TaW2MoSe8 (space group No. 187), point defect Mo_{W}^{×}, calculated in a cell of 36 atoms | LDA | N(E) within ~0.4 eV of E_F 0.219 states/eV per atom